DFT results

Compound	Space group	Method	Remark	Harmonic average of the effective mass of holes over crystal directions [m0]
Au1 In1 Te2	#1	r2SCAN+SOC	doubtful	1.031
YFI2	P63/mmc	LDA (VWN)	-	0.623
ordered Ta₀.₅Nb₀.₅AsO₅	#38	r2SCAN+D3(BJ)	-	1.699
Cs4AuAgAs2	C2/m	MS1	-	1.194